Relaxed structures from a DFT study of a Si vacancy near the interface of SiO2 on relaxed Si0.75Ge0.25(001)

They can include metastable forms and reference structures, such as a clean host or a free molecule. Learned potentials proposed many of the starting structures, and made any amorphous part.

A periodic cell (Ge24H4O72Si111, charge -3, net moment 1 μB), relaxed in r2SCAN:
211
Lattice="10.9898 0 0 0 10.9898 0 0.0872 0.6446 30.3031" pbc="T T T"
O 10.543 5.267 0.04
O 10.942 0.384 0.303
O 5.308 9.11 0.384
O 3.501 10.932 0.387
Ge 6.586 1.204 0.549
Ge 1.686 7.29 0.505
Si 4.683 4.717 0.74
Si 6.574 6.263 0.748
Si 9.88 10.207 0.79
Si 0.986 1.525 0.895
Si 9.499 4.37 0.909
Si 5.771 8.253 1.725
Si 2.765 0.374 1.84
Si 2.875 5.718 1.897
Si 0.11 8.51 1.921
Si 8.217 0.224 2.046
Si 5.588 2.922 1.953
Si 10.844 2.996 2.207
Si 8.221 5.676 2.286
Si 4.209 7.141 3.235
Si 4.158 1.624 3.293
Si 1.463 4.364 3.297
Si 9.697 7.179 3.346
Si 6.954 9.69 3.28
Si 1.552 9.825 3.253
Si 9.53 1.582 3.495
Si 6.928 4.173 3.489
Ge 5.524 0.14 4.62
Ge 0.066 0.161 4.661
Si 2.822 3.004 4.679
Ge 0.066 5.728 4.694
Ge 5.505 5.675 4.681
Si 2.881 8.489 4.658
Si 8.357 8.492 4.742
Si 8.292 2.94 4.9
Ge 1.447 1.61 6.083
Si 4.146 4.335 6.13
Ge 1.487 7.131 6.094
Ge 6.955 7.079 6.096
Si 4.177 9.821 6.101
Si 9.698 9.834 6.148
Ge 6.89 1.527 6.165
Si 9.694 4.351 6.151
Si 2.833 0.208 7.472
Si 8.34 0.204 7.526
Si 0.068 2.984 7.491
Si 5.524 2.976 7.5
Si 2.824 5.719 7.5
Si 8.332 5.711 7.505
Si 0.082 8.483 7.498
Si 5.557 8.483 7.468
Si 4.164 1.606 8.848
Si 1.453 4.337 8.841
Si 6.958 4.323 8.848
Si 4.189 7.124 8.845
Si 9.678 7.124 8.842
Si 6.953 9.821 8.842
Si 9.682 1.635 8.87
Si 1.486 9.827 8.864
Ge 5.568 0.224 10.227
Si 2.832 2.997 10.205
Ge 0.047 5.708 10.213
Ge 5.569 5.728 10.223
Si 8.322 8.495 10.212
Ge 0.071 11.204 10.234
Si 8.347 3.021 10.259
Si 2.868 8.484 10.266
Ge 1.475 1.647 11.636
Si 4.175 4.348 11.599
Ge 1.457 7.078 11.645
Si 9.654 9.832 11.62
Ge 6.981 1.629 11.66
Si 9.67 4.402 11.681
Ge 6.976 7.14 11.656
Si 4.241 9.839 11.675
Si 0.062 3.03 12.998
Si 5.578 3.069 12.983
Si 2.832 5.657 13.024
Si 11.01 8.462 12.967
Si 2.865 11.223 12.994
Si 8.369 11.224 13.042
Si 8.375 5.842 13.095
Si 5.625 8.502 13.095
Si 1.398 9.841 14.219
Si 4.252 1.664 14.31
Si 4.142 7.113 14.338
Si 9.759 1.638 14.36
Si 1.457 4.29 14.425
Si 6.926 4.477 14.364
Si 7.135 9.801 14.495
Si 9.739 7.216 14.558
Si 8.333 3.065 15.602
Si 2.623 8.383 15.61
Si 2.758 2.808 15.749
Ge 10.824 10.907 15.723
Ge 5.647 11.224 15.658
Ge 5.524 5.86 15.797
Ge 0.199 5.793 15.873
Si 8.635 8.737 16.158
Ge 3.703 10.172 16.689
Si 1.849 0.751 16.802
Si 7.08 1.665 16.953
Si 4.166 4.269 17.02
Si 0.75 7.863 17.016
Ge 9.78 4.199 17.154
Si 6.949 7.309 17.183
H 10.735 3.11 17.666
O 8.914 9.471 17.713
O 8.271 1.038 17.929
Si 5.417 2.674 18.197
O 3.293 5.081 18.211
O 7.519 6.15 18.195
H 3.932 9.839 18.158
O 6.153 8.295 18.273
O 1.797 0.673 18.5
O 4.321 1.536 18.679
O 1.058 7.7 18.696
Si 8.653 10.698 18.741
Si 8.745 5.423 18.941
O 0.885 5.154 19.331
Si 2.864 1.509 19.369
O 2.194 2.964 19.4
Si 2.361 4.538 19.409
O 9.745 6.571 19.547
O 5.992 3.241 19.614
O 7.351 10.295 19.632
Si 0.363 6.644 19.686
Si 6.363 9.03 19.685
O 9.807 11.128 19.856
O 8.069 4.713 20.267
O 4.941 9.572 20.276
Si 6.579 4.256 20.684
O 5.537 5.487 20.85
O 6.97 8.028 20.841
O 3.091 1.035 20.903
O 2.978 4.885 20.866
O 3.724 7.378 21.002
O 0.769 6.902 21.241
Si 4.093 5.872 21.436
Si 10.213 11.058 21.423
Si 4.159 8.849 21.489
O 0.774 11.362 21.805
O 9.952 9.53 21.86
O 2.85 9.651 21.959
O 6.649 3.461 22.086
Si 2.363 11.196 22.065
O 9.326 1.017 22.426
Si 6.728 8.019 22.437
O 5.253 8.666 22.709
Si 0.449 6.583 22.775
O 6.844 6.506 22.987
O 4.034 5.77 23.055
O 11.013 5.072 23.177
O 10.079 7.345 23.173
Si 9.461 8.81 23.201
O 7.847 8.861 23.252
O 2.827 0.688 23.55
Si 6.289 3.032 23.582
O 4.892 2.251 23.729
O 1.75 6.976 23.675
Si 8.978 1.7 23.857
O 7.404 1.964 24.03
O 9.762 3.084 24.012
Si 3.095 6.289 24.267
Si 10.014 4.62 24.375
Si 7.06 5.796 24.422
O 6.268 4.381 24.494
Si 3.837 1.395 24.601
O 8.626 5.438 24.55
O 10.052 9.417 24.551
O 9.357 0.82 25.153
O 2.733 5.022 25.186
O 3.91 7.357 25.169
O 2.977 2.436 25.483
O 6.501 6.849 25.541
Si 10.099 10.508 25.706
O 4.584 11.391 25.667
O 10.759 4.797 25.795
O 0.667 10.818 25.995
Si 3.124 3.858 26.217
Si 5.145 7.482 26.214
O 5.247 9.044 26.652
O 4.583 4.071 26.873
Si 4.473 10.438 26.999
O 9.406 9.948 27.064
O 2.891 10.178 27.229
Si 10.531 4.971 27.381
Si 1.456 10.87 27.406
O 2.147 3.894 27.476
O 4.866 6.601 27.542
O 9.039 5.509 27.713
O 1.502 1.409 27.868
O 0.593 6.084 27.943
Si 5.11 5.069 28.036
O 10.73 3.505 28.086
O 6.667 4.67 28.168
Si 1.235 2.913 28.356
O 5.016 11.079 28.404
Si 10.047 9.561 28.507
O 0.622 10.009 28.481
O 10.071 7.988 28.813
Si 7.926 5.375 28.883
Si 0.268 6.96 29.29
O 4.389 4.917 29.47
O 7.392 6.783 29.524
H 7.372 2.364 29.602
O 9.265 10.331 29.683
O 1.637 3.014 29.901
O 8.528 4.437 30.071
Si 5.056 11.215 30.065
H 2.775 8.943 30.25

A periodic cell (Ge24H4O72Si111, charge -3, net moment 1 μB), relaxed in r2SCAN:
211
Lattice="10.9898 0 0 0 10.9898 0 0.0872 0.6446 30.3031" pbc="T T T"
H 2.729 8.325 0.008
O 10.62 5.246 0.117
O 10.925 0.368 0.308
O 5.3 9.11 0.407
O 3.508 10.944 0.374
Ge 6.604 1.201 0.559
Ge 1.733 7.314 0.567
Si 4.698 4.708 0.718
Si 6.574 6.266 0.748
Si 0.969 1.527 0.848
Si 9.874 10.194 0.814
Si 9.508 4.36 0.908
Si 5.765 8.239 1.737
Si 2.75 0.384 1.814
Si 5.588 2.908 1.949
Si 2.888 5.691 1.905
Si 0.114 8.501 1.944
Si 8.21 0.207 2.066
Si 10.833 2.965 2.201
Si 8.214 5.657 2.278
Si 4.213 7.112 3.244
Si 1.556 9.823 3.248
Si 4.147 1.607 3.278
Si 1.455 4.335 3.283
Si 9.692 7.152 3.339
Si 6.945 9.664 3.284
Si 9.528 1.555 3.501
Si 6.928 4.149 3.485
Ge 5.501 0.106 4.607
Si 2.866 8.458 4.645
Ge 0.053 0.122 4.666
Si 2.802 2.967 4.664
Ge 5.497 5.637 4.683
Ge 0.052 5.691 4.681
Si 8.341 8.449 4.729
Si 8.277 2.905 4.894
Ge 6.871 1.483 6.147
Ge 1.433 1.572 6.071
Si 4.127 4.288 6.113
Si 9.681 4.31 6.139
Ge 6.947 7.039 6.086
Ge 1.468 7.094 6.078
Si 4.16 9.779 6.087
Si 9.674 9.779 6.133
Si 5.535 8.431 7.445
Si 0.045 2.932 7.473
Si 5.493 2.918 7.478
Si 2.794 5.663 7.473
Si 8.31 5.657 7.488
Si 0.045 8.422 7.484
Si 2.807 11.146 7.452
Si 8.312 11.131 7.5
Si 4.134 1.548 8.831
Si 9.655 1.567 8.832
Si 1.433 4.272 8.821
Si 6.929 4.264 8.815
Si 9.655 7.049 8.837
Si 4.161 7.063 8.804
Si 1.443 9.775 8.826
Si 6.924 9.764 8.822
Si 2.798 2.928 10.193
Si 8.308 2.937 10.205
Ge 11.006 5.607 10.205
Ge 5.521 5.65 10.181
Si 2.817 8.417 10.196
Si 8.289 8.424 10.179
Ge 5.526 11.149 10.206
Ge 0.041 11.15 10.208
Ge 1.445 1.582 11.636
Ge 6.938 1.581 11.625
Si 4.144 4.272 11.585
Ge 1.445 7.002 11.587
Ge 6.927 7.054 11.597
Si 4.154 9.768 11.607
Si 9.622 9.768 11.571
Si 9.64 4.254 11.653
Si 10.989 8.375 12.88
Si 5.535 2.995 12.984
Si 2.792 5.581 12.998
Si 8.303 5.681 12.99
Si 5.524 8.418 12.978
Si 2.823 11.145 12.983
Si 8.311 11.15 12.975
Si 11.007 2.904 13.05
Si 1.334 9.751 14.187
Si 4.218 1.58 14.319
Si 4.145 7.002 14.295
Si 9.644 7.08 14.338
Si 6.996 9.716 14.31
Si 9.694 1.462 14.401
Si 1.429 4.232 14.431
Si 6.894 4.392 14.37
Si 2.687 8.373 15.514
Si 8.294 2.953 15.608
Si 8.594 8.691 15.736
Ge 5.663 11.155 15.662
Si 2.742 2.749 15.773
Ge 0.055 5.738 15.787
Ge 5.571 5.856 15.819
Ge 10.757 10.68 15.804
Ge 3.701 10.128 16.681
Si 1.806 0.664 16.832
Si 0.937 7.689 16.924
Si 7.153 1.523 17.033
Si 4.221 4.203 17.001
Ge 9.729 4.141 17.131
Si 7.059 7.456 17.101
H 10.744 3.11 17.639
O 8.398 0.907 17.901
O 7.616 6.286 18.097
H 3.898 9.692 18.125
Si 5.453 2.577 18.216
O 3.358 5.023 18.199
O 6.331 8.505 18.16
O 1.798 0.617 18.526
O 9.539 9.498 18.494
O 4.315 1.45 18.613
O 1.085 7.61 18.583
Si 8.732 5.436 18.876
Si 8.851 10.779 19.029
O 0.933 5.125 19.288
Si 2.885 1.468 19.36
O 2.23 2.929 19.377
Si 2.404 4.501 19.391
O 9.777 6.487 19.545
Si 0.384 6.606 19.64
Si 6.462 9.161 19.632
O 5.898 3.164 19.677
O 7.371 10.473 19.747
O 8.002 4.688 20.136
O 9.722 0.672 20.173
O 4.965 9.584 20.168
Si 6.564 4.211 20.676
O 6.994 8.052 20.731
O 3.165 1.044 20.897
O 2.994 4.874 20.852
O 5.546 5.457 20.86
O 3.744 7.38 20.895
O 0.798 6.918 21.182
Si 4.098 5.89 21.398
Si 4.178 8.861 21.373
Si 10.279 11.308 21.626
O 0.873 0.524 21.938
O 2.864 9.654 21.868
O 10.023 9.737 21.902
O 6.757 3.462 22.098
Si 2.449 11.214 22.076
Si 6.748 8.063 22.324
O 5.26 8.676 22.601
Si 0.435 6.646 22.72
O 9.479 1.153 22.777
O 6.896 6.569 22.919
O 4.031 5.848 23.016
O 10.94 5.148 23.128
O 10.102 7.474 23.101
O 7.838 8.95 23.116
Si 9.448 8.929 23.148
O 2.999 0.628 23.553
Si 6.363 3.112 23.611
O 1.733 6.995 23.645
O 5.013 2.249 23.736
Si 9.081 1.838 24.171
O 7.518 2.191 24.234
Si 3.09 6.334 24.236
O 9.937 3.174 24.384
O 6.212 4.505 24.438
Si 10.051 4.767 24.431
Si 7.055 5.888 24.37
O 8.606 5.486 24.546
Si 3.946 1.406 24.6
O 9.882 9.496 24.572
O 3.888 7.409 25.149
O 2.775 5.048 25.153
O 3.037 2.459 25.421
O 9.347 0.896 25.453
O 6.495 6.948 25.479
O 4.663 11.44 25.715
O 10.835 5.18 25.78
Si 10.051 10.488 25.79
O 0.653 10.685 26.001
Si 3.166 3.874 26.174
Si 5.134 7.524 26.182
O 5.231 9.069 26.667
O 4.619 4.073 26.85
Si 4.496 10.476 27.023
O 9.401 9.845 27.129
O 2.908 10.258 27.256
O 2.178 3.887 27.427
Si 10.582 5.13 27.367
Si 1.434 10.865 27.403
O 4.88 6.609 27.494
O 9.087 5.648 27.719
O 1.379 1.431 27.775
O 10.729 3.607 27.953
Si 5.151 5.086 27.995
O 0.679 6.145 28.03
O 6.719 4.719 28.114
Si 1.194 2.945 28.268
O 5.057 11.091 28.43
O 0.633 10.016 28.521
Si 10.064 9.536 28.572
Si 7.957 5.435 28.857
O 10.104 7.983 28.956
O 4.443 4.926 29.439
Si 0.326 6.973 29.391
O 7.386 6.814 29.525
H 7.396 2.372 29.619
O 9.252 10.325 29.715
O 1.562 3.009 29.828
O 8.566 4.473 30.024
Si 5.072 11.218 30.082

A periodic cell (Ge24H4O72Si111, charge -2), relaxed in r2SCAN:
211
Lattice="10.9898 0 0 0 10.9898 0 0.0872 0.6446 30.3031" pbc="T T T"
O 10.536 5.282 0.034
O 10.936 0.386 0.301
O 5.305 9.118 0.387
O 3.505 10.936 0.392
Ge 6.588 1.207 0.528
Ge 1.674 7.288 0.472
Si 4.679 4.717 0.725
Si 6.577 6.266 0.726
Si 9.876 10.204 0.768
Si 0.98 1.53 0.884
Si 9.497 4.377 0.896
Si 5.775 8.249 1.714
Si 2.756 0.382 1.832
Si 5.594 2.915 1.945
Si 2.86 5.728 1.884
Si 0.112 8.5 1.907
Si 8.21 0.225 2.034
Si 10.841 2.999 2.197
Si 8.214 5.68 2.275
Si 4.208 7.136 3.228
Si 1.546 9.821 3.245
Si 4.156 1.623 3.289
Si 1.457 4.365 3.291
Si 9.695 7.174 3.339
Si 6.949 9.692 3.275
Si 9.528 1.582 3.481
Si 6.931 4.173 3.482
Ge 5.527 0.146 4.632
Ge 0.077 0.17 4.666
Si 2.818 2.999 4.687
Ge 0.069 5.73 4.699
Ge 5.509 5.68 4.69
Si 2.877 8.482 4.667
Si 8.351 8.493 4.744
Si 8.288 2.937 4.904
Ge 1.448 1.612 6.094
Si 4.147 4.336 6.133
Ge 1.483 7.129 6.101
Ge 6.956 7.08 6.101
Si 4.179 9.821 6.106
Si 9.701 9.838 6.144
Ge 6.89 1.527 6.173
Si 9.695 4.352 6.154
Si 2.833 0.213 7.484
Si 8.343 0.208 7.534
Si 0.072 2.987 7.505
Si 5.528 2.976 7.511
Si 2.823 5.723 7.51
Si 8.333 5.716 7.515
Si 0.085 8.49 7.506
Si 5.562 8.482 7.481
Si 4.167 1.609 8.862
Si 9.685 1.636 8.883
Si 1.455 4.342 8.856
Si 6.961 4.325 8.861
Si 4.19 7.125 8.857
Si 9.682 7.13 8.852
Si 1.484 9.833 8.875
Si 6.961 9.821 8.851
Ge 0.075 0.218 10.249
Ge 5.578 0.226 10.235
Si 2.833 2.999 10.22
Ge 0.048 5.713 10.226
Ge 5.572 5.73 10.234
Si 8.328 8.498 10.226
Si 8.352 3.024 10.274
Si 2.863 8.485 10.277
Si 4.178 4.353 11.611
Si 9.661 9.834 11.636
Ge 6.989 1.629 11.673
Ge 1.476 1.654 11.651
Si 9.676 4.406 11.696
Ge 1.452 7.084 11.662
Ge 6.98 7.139 11.662
Si 4.242 9.844 11.674
Si 0.065 3.036 13.015
Si 5.586 3.073 12.99
Si 2.83 5.661 13.034
Si 11.015 8.473 12.995
Si 2.875 11.229 12.997
Si 8.38 5.848 13.109
Si 5.619 8.501 13.09
Si 8.382 11.227 13.058
Si 1.419 9.851 14.233
Si 4.258 1.672 14.314
Si 4.145 7.114 14.344
Si 9.772 1.638 14.381
Si 1.46 4.298 14.441
Si 6.937 4.475 14.373
Si 7.114 9.806 14.481
Si 9.738 7.224 14.586
Si 8.348 3.071 15.616
Si 2.652 8.4 15.619
Ge 10.876 10.923 15.749
Ge 5.654 11.238 15.658
Si 2.77 2.815 15.757
Ge 5.507 5.835 15.793
Ge 0.199 5.804 15.894
Si 8.509 8.67 16.148
Ge 3.727 10.187 16.704
Si 1.886 0.772 16.808
Si 7.089 1.666 16.953
Si 4.17 4.261 17.03
Si 0.78 7.887 17.013
Ge 9.792 4.198 17.176
Si 6.884 7.256 17.208
O 8.891 9.45 17.64
H 10.754 3.109 17.671
O 8.284 1.017 17.907
Si 5.433 2.676 18.208
O 3.3 5.086 18.209
O 7.511 6.111 18.194
H 3.962 9.853 18.169
O 6.11 8.243 18.301
O 1.815 0.685 18.5
O 4.333 1.55 18.705
O 1.054 7.729 18.693
Si 8.653 10.663 18.701
Si 8.751 5.422 18.957
O 0.891 5.179 19.315
Si 2.869 1.525 19.382
O 2.192 2.978 19.398
Si 2.362 4.552 19.409
O 9.745 6.593 19.526
O 6.037 3.254 19.603
O 7.347 10.261 19.583
Si 0.363 6.664 19.68
Si 6.35 9.01 19.694
O 9.81 11.072 19.819
O 8.085 4.734 20.297
O 4.942 9.578 20.291
Si 6.59 4.267 20.694
O 5.537 5.49 20.843
O 3.082 1.048 20.915
O 2.976 4.898 20.865
O 6.97 8.029 20.857
O 3.729 7.384 21.015
O 0.764 6.913 21.236
Si 4.097 5.875 21.44
Si 10.203 11.033 21.394
Si 4.159 8.855 21.505
O 9.937 9.512 21.849
O 0.761 11.345 21.784
O 2.848 9.656 21.966
O 6.637 3.466 22.09
Si 2.348 11.197 22.066
O 9.31 1.004 22.381
Si 6.725 8.019 22.455
O 5.253 8.672 22.725
Si 0.454 6.585 22.771
O 6.831 6.502 22.996
O 4.041 5.761 23.058
O 11.025 5.072 23.171
O 10.084 7.338 23.178
Si 9.463 8.802 23.201
O 7.85 8.851 23.272
O 2.803 0.694 23.553
Si 6.284 3.022 23.584
O 4.88 2.253 23.735
O 1.759 6.979 23.666
Si 8.969 1.693 23.813
O 7.393 1.938 24.008
O 9.735 3.088 23.951
Si 3.098 6.288 24.263
Si 10.009 4.61 24.351
Si 7.063 5.788 24.427
O 6.282 4.366 24.505
O 8.633 5.443 24.547
O 10.075 9.419 24.541
Si 3.822 1.395 24.598
O 9.377 0.829 25.114
O 2.725 5.025 25.185
O 3.913 7.352 25.171
O 2.965 2.434 25.488
O 6.504 6.836 25.552
Si 10.11 10.521 25.683
O 4.567 11.387 25.664
O 10.75 4.75 25.782
O 0.674 10.832 25.995
Si 3.115 3.859 26.211
Si 5.148 7.479 26.214
O 5.249 9.041 26.654
O 4.576 4.07 26.87
O 9.406 9.969 27.043
Si 4.47 10.434 26.992
O 2.891 10.167 27.243
Si 10.524 4.948 27.362
Si 1.459 10.871 27.406
O 2.144 3.899 27.477
O 4.866 6.604 27.549
O 9.034 5.491 27.702
O 1.517 1.404 27.885
O 0.577 6.075 27.923
Si 5.104 5.068 28.027
O 10.728 3.494 28.092
O 6.657 4.659 28.177
Si 1.238 2.912 28.352
O 5.015 11.081 28.401
Si 10.04 9.569 28.481
O 0.616 10.011 28.479
O 10.059 7.993 28.789
Si 7.924 5.367 28.87
Si 0.249 6.958 29.258
O 4.383 4.917 29.467
O 7.397 6.78 29.511
H 7.381 2.37 29.589
O 9.258 10.33 29.669
O 1.637 3.022 29.901
O 8.526 4.437 30.069
Si 5.052 11.217 30.053
H 2.771 8.952 30.255

A periodic cell (Ge24H4O72Si111, charge -2), relaxed in r2SCAN:
211
Lattice="10.9898 0 0 0 10.9898 0 0.0872 0.6446 30.3031" pbc="T T T"
H 2.713 8.32 0.058
O 10.566 5.276 0.151
O 10.908 0.394 0.293
O 5.247 9.091 0.446
O 3.468 10.929 0.386
Ge 6.573 1.172 0.56
Ge 1.711 7.306 0.592
Si 4.673 4.671 0.71
Si 6.545 6.242 0.744
Si 0.946 1.562 0.833
Si 9.866 10.21 0.799
Si 9.467 4.352 0.914
Si 5.739 8.201 1.749
Si 2.704 0.384 1.812
Si 2.856 5.66 1.906
Si 0.084 8.491 1.949
Si 5.563 2.872 1.958
Si 8.182 0.182 2.067
Si 10.792 2.953 2.209
Si 8.167 5.629 2.292
Si 4.12 1.568 3.288
Si 1.422 4.302 3.292
Si 4.19 7.061 3.257
Si 9.663 7.117 3.341
Si 6.92 9.63 3.289
Si 1.518 9.806 3.259
Si 9.5 1.524 3.503
Si 6.896 4.111 3.496
Ge 5.473 11.056 4.63
Si 2.766 2.918 4.682
Ge 5.469 5.594 4.71
Ge 0.025 5.657 4.698
Si 2.83 8.411 4.662
Si 8.305 8.406 4.745
Ge 0.027 11.085 4.686
Si 8.242 2.86 4.915
Ge 1.406 1.524 6.093
Si 4.096 4.236 6.127
Ge 1.44 7.042 6.1
Ge 6.92 6.985 6.101
Si 4.133 9.724 6.109
Si 9.648 9.736 6.142
Ge 6.841 1.431 6.169
Si 9.656 4.263 6.155
Si 5.459 2.857 7.499
Si 11.009 2.873 7.498
Si 2.766 5.602 7.499
Si 8.276 5.604 7.51
Si 5.512 8.36 7.468
Si 11.005 8.369 7.501
Si 2.769 11.091 7.477
Si 8.276 11.071 7.524
Si 1.41 4.201 8.849
Si 6.894 4.202 8.833
Si 4.143 6.987 8.833
Si 6.898 9.688 8.843
Si 4.103 1.482 8.852
Si 9.627 1.499 8.855
Si 9.623 6.995 8.851
Si 1.405 9.713 8.853
Si 2.765 2.839 10.233
Si 8.265 2.864 10.215
Ge 10.976 5.549 10.205
Ge 5.495 5.567 10.228
Si 2.791 8.35 10.207
Si 8.255 8.347 10.216
Ge 5.486 11.068 10.216
Ge 10.979 11.066 10.245
Ge 6.886 1.5 11.619
Si 4.123 4.17 11.628
Si 9.609 4.19 11.632
Ge 1.418 6.936 11.582
Ge 6.912 6.969 11.645
Si 4.127 9.684 11.632
Si 9.566 9.687 11.632
Ge 1.419 1.458 11.664
Si 10.963 8.278 12.908
Si 10.974 2.836 12.995
Si 5.493 2.852 13.03
Si 2.753 5.518 12.987
Si 8.302 5.579 13.019
Si 5.496 8.34 13.01
Si 2.813 11.024 13.029
Si 8.205 11.063 13.01
Si 1.335 9.605 14.233
Si 9.603 1.453 14.329
Si 4.101 6.931 14.302
Si 4.15 1.478 14.412
Si 1.415 4.119 14.36
Si 6.854 4.276 14.374
Si 9.638 6.987 14.373
Si 6.881 9.651 14.413
Si 8.228 2.848 15.645
Si 2.661 8.231 15.629
Ge 10.694 10.712 15.617
Si 8.566 8.62 15.729
Si 2.501 2.531 15.757
Ge 11.027 5.543 15.75
Ge 5.519 5.728 15.787
Ge 5.468 11.013 15.869
Si 4.457 3.649 16.327
Si 7.032 7.309 17.039
Si 7.165 1.392 17.112
Ge 9.736 3.985 17.137
Si 1.56 6.77 17.131
Ge 3.414 9.936 17.052
Si 1.093 10.989 17.631
H 10.736 2.945 17.656
O 2.63 5.682 17.83
O 8.513 0.847 17.938
O 7.6 6.062 17.942
Si 5.415 2.483 18.141
O 6.435 8.303 18.234
H 3.877 9.29 18.364
O 0.854 7.435 18.504
O 10.742 10.339 18.478
O 4.303 1.363 18.663
Si 8.688 5.29 18.83
O 1.667 0.874 18.93
O 2.589 3.274 18.985
Si 9.336 10.944 19.003
Si 2.294 4.811 19.162
Si 2.921 1.763 19.392
O 5.644 3.386 19.489
O 0.721 5.012 19.491
O 8.256 9.826 19.457
O 9.587 6.456 19.561
Si 6.887 9.004 19.605
Si 0.19 6.538 19.69
O 7.948 4.521 20.065
O 5.58 9.846 20.15
O 9.752 0.85 20.321
O 3.071 5.314 20.473
Si 6.443 4.248 20.569
O 4.031 7.718 20.722
O 5.633 5.624 20.805
O 7.197 7.984 20.844
O 3.13 1.655 21.011
Si 4.183 6.184 21.206
O 0.658 6.976 21.185
Si 4.531 9.18 21.209
O 3.231 10.076 21.486
Si 10.402 11.388 21.723
O 1 0.551 21.924
O 10.108 9.808 21.921
Si 2.604 0.491 22.003
O 6.515 3.437 21.966
Si 6.853 8.165 22.41
O 5.406 8.898 22.57
Si 0.385 6.672 22.744
O 3.972 6.03 22.809
O 9.657 1.215 22.898
O 6.895 6.694 23.044
O 10.88 5.174 23.142
O 10.086 7.529 23.173
Si 9.533 9.024 23.194
O 7.925 9.083 23.19
Si 6.324 3.167 23.532
O 3.067 0.638 23.55
O 1.705 7.007 23.634
O 5.048 2.246 23.809
O 7.584 2.345 24.073
Si 3.11 6.357 24.133
Si 9.109 1.914 24.229
O 6.159 4.56 24.352
Si 7.044 5.912 24.434
Si 10.052 4.802 24.489
Si 3.97 1.403 24.644
O 10.003 3.203 24.553
O 8.58 5.459 24.601
O 10.043 9.616 24.577
O 2.866 5.01 25
O 3.919 7.385 25.093
O 3.026 2.441 25.444
O 9.18 0.919 25.498
O 6.494 6.907 25.6
O 10.859 5.295 25.797
Si 10.03 10.588 25.826
O 4.67 11.427 25.753
Si 3.18 3.893 26.119
O 0.596 10.939 26.076
Si 5.095 7.498 26.209
O 5.183 9.04 26.694
O 4.63 4.071 26.815
Si 4.462 10.453 27.043
O 9.399 9.848 27.121
O 2.866 10.249 27.233
O 2.187 3.965 27.376
Si 10.596 5.158 27.379
Si 1.438 10.947 27.449
O 4.781 6.591 27.515
O 9.092 5.651 27.734
O 1.534 1.486 27.903
O 10.761 3.619 27.919
Si 5.125 5.071 27.987
O 6.704 4.744 28.096
O 0.684 6.149 28.083
Si 1.247 3.019 28.276
O 0.618 10.068 28.531
O 5.014 11.056 28.458
Si 10.059 9.558 28.567
Si 7.947 5.434 28.852
O 10.104 8.007 28.958
O 4.436 4.865 29.437
Si 0.3 6.985 29.423
O 7.378 6.809 29.535
H 7.361 2.352 29.623
O 9.236 10.342 29.707
O 1.542 3.119 29.856
O 8.544 4.459 30.018
Si 5.032 11.191 30.102
